amorphous InGaZnO4 (cooled at 3 K/ps), Ga atom (bonded to 4 O; 3.92 Å from the defect) at an O vacancy holding one H (charge -1; as H on metal; the missing O was bonded to 2 In and 1 Zn; nearest metals In at 1.8 Å, In at 1.9 Å, Zn at 2.2 Å, Ga at 3.3 Å and Zn at 3.5 Å) | HSE06 on r2SCAN geometries (remark: such values missed their lab check; a learned potential made the glass; it may ionize in a larger cell; metals trap two of the electrons, and in HSE06 such forms are almost never as stable as charge +1) | gallium-71 quadrupolar coupling C_Q 12.7 MHz
glassy TiO2, reaction Ti-O + CH3OH → Ti-OCH3 + H-O of one molecule with one Ti-O bond, for one 1.97 Å Ti–O linkage taken as typical, its attacked Ti having 6 bonds to O and its outgoing O bridging 3 Ti at 102° and 145° to the linkage, computed at the transition state | r2SCAN+rVV10 (remark: a learned potential made the glass; other bonds change too; the attacked bond doesn't fully break) | Bader charge on Ti at the site of attack 2.28 e | partial charge (Bader) on the leaving O -1.22 e | QTAIM charge of the molecule's O atom -1.22 e | AIM charge on the hydrogen atom being transferred 0.65 e
COH* → OH* + C* on Al/Co-terminated CoAl(110) | optB88-vdW//rev-vdW-DF2 (remark: not checked against measurements) | ΔE_rxn (species adsorbed separately) -0.45 eV
Aurivillius-phase strontium bismuth tantalate (space group Cmc2_1, No. 36), Cd atom occupying a Ta lattice site | r2SCAN with HSE06 band edges | zero-phonon energy for electron capture at a centre of charge 0 2.52 eV | structural relaxation energy after a defect of charge 0 captures an electron 1.48 eV | mean phonon energy E_ph for capture of an electron by the 0 charge state 77 meV | classical barrier for nonradiative electron capture in the 0 charge state 0.18 eV | emission linewidth at 300 K for electron capture by the 0 charge state 0.83 eV